DFT results

an isolated pair of neutral As and I atoms, lowest electronic state found, head-on collision, by centre-of-mass energy by scalar-relativistic PBE0 (remark: not checked against measurements) -> minimum approach distance at an energy of 1 eV 1.965 Å, minimum approach distance at an energy of 3 eV 1.878 Å, minimum approach distance at an energy of 10 eV 1.701 Å, minimum approach distance at an energy of 30 eV 1.470 Å, minimum approach distance at an energy of 100 eV 1.171 Å, minimum approach distance at an energy of 300 eV 0.914 Å
isolated system of one neutral boron atom and one neutral neon atom, lowest state found, impact parameter b = 0, vs. Ecm by scalar-relativistic ωB97M-V (remark: not checked against measurements) -> minimum approach distance at an energy of 1 eV 1.727 Å, minimum approach distance at an energy of 3 eV 1.336 Å, minimum approach distance at an energy of 10 eV 1.005 Å, minimum approach distance at an energy of 30 eV 0.786 Å, minimum approach distance at an energy of 100 eV 0.578 Å, minimum approach distance at an energy of 300 eV 0.4006 Å
isolated system of one neutral cobalt atom and one neutral platinum atom, lowest state found, impact parameter b = 0, vs. Ecm by scalar-relativistic r2SCAN (remark: not checked against measurements; r2SCAN's free Co atom has a configuration that isn't the lowest in CCSD(T); lacks spin-orbit coupling, which matters here) -> minimum approach distance at an energy of 1 eV 1.709 Å, minimum approach distance at an energy of 3 eV 1.644 Å, minimum approach distance at an energy of 10 eV 1.501 Å, minimum approach distance at an energy of 30 eV 1.314 Å, minimum approach distance at an energy of 100 eV 1.077 Å
isolated system of one neutral silicon atom and one neutral potassium atom, lowest state found, impact parameter b = 0, vs. Ecm by scalar-relativistic Hartree-Fock (remark: not checked against measurements) -> minimum approach distance at an energy of 1 eV 2.266 Å, minimum approach distance at an energy of 3 eV 2.049 Å, minimum approach distance at an energy of 10 eV 1.607 Å, minimum approach distance at an energy of 30 eV 1.272 Å, minimum approach distance at an energy of 100 eV 0.962 Å, minimum approach distance at an energy of 300 eV 0.664 Å
an isolated pair of neutral B and Sn atoms, lowest electronic state found, head-on collision, by centre-of-mass energy by scalar-relativistic Hartree-Fock (remark: not checked against measurements) -> minimum approach distance at an energy of 1 eV 1.712 Å, minimum approach distance at an energy of 3 eV 1.612 Å, minimum approach distance at an energy of 10 eV 1.398 Å, minimum approach distance at an energy of 30 eV 1.127 Å, minimum approach distance at an energy of 100 eV 0.834 Å, minimum approach distance at an energy of 300 eV 0.614 Å
an isolated pair of neutral Fe and Bi atoms, lowest electronic state found, head-on collision, by centre-of-mass energy by scalar-relativistic PBE0 (remark: not checked against measurements; lacks spin-orbit coupling, which matters here) -> minimum approach distance at an energy of 1 eV 2.005 Å, minimum approach distance at an energy of 3 eV 1.886 Å, minimum approach distance at an energy of 10 eV 1.680 Å, minimum approach distance at an energy of 30 eV 1.441 Å, minimum approach distance at an energy of 100 eV 1.157 Å, minimum approach distance at an energy of 300 eV 0.904 Å
isolated system of one neutral hydrogen atom and one neutral iron atom, lowest state found, impact parameter b = 0, vs. Ecm by scalar-relativistic r2SCAN (remark: not checked against measurements) -> minimum approach distance at an energy of 1 eV 1.049 Å, minimum approach distance at an energy of 3 eV 0.966 Å, minimum approach distance at an energy of 10 eV 0.806 Å, minimum approach distance at an energy of 30 eV 0.619 Å, minimum approach distance at an energy of 100 eV 0.4268 Å, minimum approach distance at an energy of 300 eV 0.2822 Å
isolated system of one neutral sodium atom and one neutral silver atom, lowest state found, impact parameter b = 0, vs. Ecm by scalar-relativistic ωB97M-V (remark: not checked against measurements) -> minimum approach distance at an energy of 1000 eV 0.502 Å, minimum approach distance at an energy of 3000 eV 0.3323 Å
isolated system of one neutral sodium atom and one neutral rhenium atom, lowest state found, impact parameter b = 0, vs. Ecm by scalar-relativistic Hartree-Fock (remark: not checked against measurements; lacks spin-orbit coupling, which matters here) -> minimum approach distance at an energy of 1 eV 2.493 Å, minimum approach distance at an energy of 3 eV 2.105 Å, minimum approach distance at an energy of 10 eV 1.649 Å, minimum approach distance at an energy of 30 eV 1.316 Å, minimum approach distance at an energy of 100 eV 1.003 Å
isolated system of one neutral palladium atom and one neutral antimony atom, lowest state found, impact parameter b = 0, vs. Ecm by scalar-relativistic MP2 (remark: not checked against measurements) -> minimum approach distance at an energy of 1 eV 1.924 Å, minimum approach distance at an energy of 3 eV 1.843 Å, minimum approach distance at an energy of 10 eV 1.680 Å, minimum approach distance at an energy of 30 eV 1.477 Å, minimum approach distance at an energy of 100 eV 1.222 Å, minimum approach distance at an energy of 300 eV 0.971 Å
isolated system of one neutral silicon atom and one neutral thallium atom, lowest state found, impact parameter b = 0, vs. Ecm by scalar-relativistic r2SCAN (remark: not checked against measurements; lacks spin-orbit coupling, which matters here) -> minimum approach distance at an energy of 1 eV 1.932 Å, minimum approach distance at an energy of 3 eV 1.809 Å, minimum approach distance at an energy of 10 eV 1.595 Å, minimum approach distance at an energy of 30 eV 1.348 Å, minimum approach distance at an energy of 100 eV 1.068 Å
an isolated pair of neutral N and Sr atoms, lowest electronic state found, head-on collision, by centre-of-mass energy by scalar-relativistic PBE0 (remark: not checked against measurements) -> minimum approach distance at an energy of 1 eV 1.557 Å, minimum approach distance at an energy of 3 eV 1.452 Å, minimum approach distance at an energy of 10 eV 1.263 Å, minimum approach distance at an energy of 30 eV 1.061 Å, minimum approach distance at an energy of 100 eV 0.836 Å, minimum approach distance at an energy of 300 eV 0.624 Å
isolated system of one neutral arsenic atom and one neutral molybdenum atom, lowest state found, impact parameter b = 0, vs. Ecm by scalar-relativistic Hartree-Fock (remark: not checked against measurements) -> minimum approach distance at an energy of 1000 eV 0.622 Å, minimum approach distance at an energy of 3000 eV 0.447 Å
an isolated pair of neutral Cu and Ga atoms, lowest electronic state found, head-on collision, by centre-of-mass energy by scalar-relativistic ωB97M-V (remark: not checked against measurements) -> minimum approach distance at an energy of 1000 eV 0.554 Å, minimum approach distance at an energy of 3000 eV 0.3893 Å
isolated system of one neutral zirconium atom and one neutral mercury atom, lowest state found, impact parameter b = 0, vs. Ecm by scalar-relativistic MP2 (remark: not checked against measurements) -> minimum approach distance at an energy of 1 eV 2.333 Å, minimum approach distance at an energy of 3 eV 2.109 Å, minimum approach distance at an energy of 10 eV 1.817 Å, minimum approach distance at an energy of 30 eV 1.531 Å, minimum approach distance at an energy of 100 eV 1.228 Å
isolated system of one neutral helium atom and one neutral xenon atom, lowest state found, impact parameter b = 0, vs. Ecm by scalar-relativistic MP2 (remark: the same calculation in r2SCAN missed its lab check on noble gases' repulsion below 80 eV) -> minimum approach distance at an energy of 1000 eV 0.2928 Å, minimum approach distance at an energy of 3000 eV 0.1684 Å
isolated system of one neutral sodium atom and one neutral hafnium atom, lowest state found, impact parameter b = 0, vs. Ecm by scalar-relativistic MP2 (remark: not checked against measurements) -> minimum approach distance at an energy of 300 eV 0.732 Å, minimum approach distance at an energy of 1000 eV 0.521 Å, minimum approach distance at an energy of 3000 eV 0.3584 Å
isolated system of one neutral helium atom and one neutral oxygen atom, lowest state found, impact parameter b = 0, vs. Ecm by scalar-relativistic ωB97M-V (remark: not checked against measurements) -> minimum approach distance at an energy of 1000 eV 0.1226 Å, minimum approach distance at an energy of 3000 eV 0.0556 Å
isolated system of one neutral selenium atom and one neutral tin atom, lowest state found, impact parameter b = 0, vs. Ecm by scalar-relativistic Hartree-Fock (remark: not checked against measurements) -> minimum approach distance at an energy of 1 eV 1.900 Å, minimum approach distance at an energy of 3 eV 1.823 Å, minimum approach distance at an energy of 10 eV 1.657 Å, minimum approach distance at an energy of 30 eV 1.436 Å, minimum approach distance at an energy of 100 eV 1.151 Å, minimum approach distance at an energy of 300 eV 0.911 Å
isolated system of one neutral tellurium atom and one neutral xenon atom, lowest state found, impact parameter b = 0, vs. Ecm by scalar-relativistic PBE0 (remark: not checked against measurements) -> minimum approach distance at an energy of 1000 eV 0.750 Å, minimum approach distance at an energy of 3000 eV 0.537 Å
an isolated pair of neutral Cr and Hf atoms, lowest electronic state found, head-on collision, by centre-of-mass energy by scalar-relativistic r2SCAN (remark: not checked against measurements) -> minimum approach distance at an energy of 300 eV 0.831 Å, minimum approach distance at an energy of 1000 eV 0.623 Å, minimum approach distance at an energy of 3000 eV 0.4497 Å
an isolated pair of neutral Rh and Lu atoms, lowest electronic state found, head-on collision, by centre-of-mass energy by scalar-relativistic MP2 (remark: not checked against measurements; less sure, as one determinant describes the pair poorly) -> minimum approach distance at an energy of 30 eV 1.353 Å, minimum approach distance at an energy of 100 eV 1.138 Å, minimum approach distance at an energy of 300 eV 0.931 Å
isolated system of one neutral arsenic atom and one neutral osmium atom, lowest state found, impact parameter b = 0, vs. Ecm by scalar-relativistic PBE0 (remark: not checked against measurements; lacks spin-orbit coupling, which matters here) -> minimum approach distance at an energy of 1 eV 1.742 Å, minimum approach distance at an energy of 3 eV 1.687 Å, minimum approach distance at an energy of 10 eV 1.563 Å, minimum approach distance at an energy of 30 eV 1.386 Å, minimum approach distance at an energy of 100 eV 1.139 Å, minimum approach distance at an energy of 300 eV 0.906 Å
isolated system of one neutral nitrogen atom and one neutral tungsten atom, lowest state found, impact parameter b = 0, vs. Ecm by scalar-relativistic LDA (remark: not checked against measurements; lacks spin-orbit coupling, which matters here) -> minimum approach distance at an energy of 1 eV 1.263 Å, minimum approach distance at an energy of 3 eV 1.235 Å, minimum approach distance at an energy of 10 eV 1.160 Å, minimum approach distance at an energy of 30 eV 1.033 Å, minimum approach distance at an energy of 100 eV 0.845 Å